First-principles data

With SCAN, we obtain for Ti6In2O in P-3m1, trigonal (started as P-3m1) a density of states within about 0.2 eV of the Fermi level of 0.972 states/eV per atom.
With DFT-HSE06, we obtain for In4Al3N7 in R3m, rhombohedral (on the lattice of Sc4Al3N7) a theoretical smallest direct gap of 3.142 eV and a hole mass (harmonic mean over directions) of 0.650 m_e.
Calculations on ZrNb6C2N5 in Imm2 with DFT (LDA) (remark: doubtful: it includes the strain energy of another functional's geometry) yield an energy of formation of -1.44 eV/atom.
With DFT-HSE06, we obtain for Zr3Ti3Sn2Ge in P-62m, hexagonal a theoretical band gap of 0.00 eV.
Calculations on Fe3CoMnNi in P4mm, tetragonal (+0.8% biaxial strain in the (001) plane) with DFT-PBEsol yield a lattice constant a of 2.826 Å, a lattice constant c of 8.297 Å, a density of 8.523 g/cm³, a mean distance to the nearest neighbour of 2.419 Å, a shortest distance from Mn to its first shell of neighbours of 2.400 Å and a longest distance from Mn to its first shell of neighbours of 2.437 Å.
With DFT-r2SCAN, we obtain for Hg5Cu3 in P4/mmm, tetragonal a density of states within about 0.2 eV of the Fermi level of 0.314 states/eV per atom.
Calculations on Zn3HgS4 in Pmm2 with DFT-PBEsol yield a volume of 20.6 Å³/atom.
With DFT-HSE06, we obtain for Ca3Sc4O9 in R3, rhombohedral a theoretical smallest direct gap of 5.796 eV.
Calculations on WCu8 in I4/mmm, tetragonal with vdW-DF3-opt1 yield a density of states within about 0.2 eV of the Fermi level of 0.468 states/eV per atom.
Calculations on CoAg2Al2 in R3m, rhombohedral (no spin) with DFT-PBEsol yield a lattice constant a of 2.810 Å, a density of 7.434 g/cm³ and a mean distance to the nearest neighbour of 2.606 Å.
With DFT-HSE06, we obtain for Ag2Sn2SiGeSe8 in C2, monoclinic (-3% biaxial strain in the (010) plane, other dimensions held) a theoretical band gap of 0.00 eV.
With rev-vdW-DF2, we obtain for PtS2O8 in C2/m, monoclinic (remark: without LO-TO splitting) a top optical phonon of 1287 cm-1.
Calculations on MoFeIrSn in R3m, rhombohedral with PBEsol+DMFT yield a theoretical band gap of 0.00 eV.
Calculations on MnCu4Al5 in P4/mmm, tetragonal (-2.25% biaxial strain in the (100) plane) with GAM yield a density of states within about 0.2 eV of the Fermi level of 0.343 states/eV per atom, a spin polarisation near the Fermi level of -14.06 % and a largest spin moment on one atom of 2.527 μB.
Calculations on BaMnOsO6 in P312, trigonal (-4.5% biaxial strain in the (0001) plane) with DFT-PBEsol (remark: doubtful) yield a volume of 13.6 Å³/atom.
With DFT-PBEsol, we obtain for AgAu3Hg4S4 in P-1, triclinic a theoretical band gap of 0.43 eV.
Calculations on CaAu2SiSe4 in I222, orthorhombic with BLYP yield a mean electron mass of 0.29 m_e.
Calculations on a 2D form of SnInBiTe4 (+2% uniaxial strain along a shortest lattice vector) with HSEsol yield a theoretical smallest direct gap of 1.408 eV, an energy relative to the unstrained cell of -3.062 meV/atom and a uniaxial stress, positive in tension of 0.300 N/m.
Calculations on La2CoAg in P2_1/m, monoclinic (-0.75% uniaxial strain along [010]) with PBEsol+DMFT yield a theoretical band gap of 0.00 eV.
Calculations on Na2HgBr4 in Cmmm with DFT-r2SCAN yield an energy of formation of -1.37 eV/atom.
With PBEsol0, we obtain for Rb2PdH6 in Fm-3m, cubic (+0.5% biaxial strain in the (001) plane) a theoretical smallest direct gap of 5.193 eV, an energy relative to the unstrained cell of 0.070 meV/atom and a mean in-plane stress, positive in tension of 0.139 GPa.
Calculations on SrCu4Sb4 in I4/m, tetragonal with PET-OMAD-S (machine-learned potential) yield a bulk modulus of 57 GPa.
Calculations on Sc2ZrPd in P4/mmm, tetragonal with DFT-r2SCAN yield an elastic constant C13 of 67.00 GPa, an elastic constant C33 of 106.1 GPa, an elastic constant C44 of 46.88 GPa, a Poisson's ratio (Hill average) of 0.305, a longitudinal speed of sound in a polycrystal of 4.952 km/s and a transverse speed of sound in a polycrystal of 2.622 km/s.
Calculations on MgCoNi3O8 in R-3m, rhombohedral with DFT-r2SCAN yield an energy of formation of -1.31 eV/atom.
With TASK, we obtain for Pb6Sn4Se4TeS5 in Pm, monoclinic (remark: doubtful) a mean electron mass of 0.52 m_e.
With DFT-PBEsol, we obtain for CrRh2Se4 in C2/m, monoclinic (spins parallel) a net moment of 0.40 μB/atom.
Calculations on C10H22 in P-1, triclinic (at 2 GPa) with r2SCAN+D3(BJ) yield a mean electron mass of 0.75 m_e.
With DFT-PBEsol, we obtain for NaAgO2 in Cmcm, orthorhombic (remark: without LO-TO splitting) a top optical phonon of 588 cm-1.
Calculations on In4AlPAs4 in Cm, monoclinic (+2% biaxial strain in the (001) plane) with DFT-r2SCAN yield an energy relative to the unstrained cell of 6.828 meV/atom and a mean in-plane stress, positive in tension of 2.031 GPa.
With DFT-PBEsol, we obtain for LaIrRhPt3 in Imma, orthorhombic a volume of 17.8 Å³/atom.
Calculations on Cd2HgSnTe4 in P1, triclinic with DFT-r2SCAN yield a volume of 34.2 Å³/atom.
With DFT (LDA), we obtain for CaInGaTe4 in I-4, tetragonal a hole mass (harmonic mean over directions) of 0.485 m_e.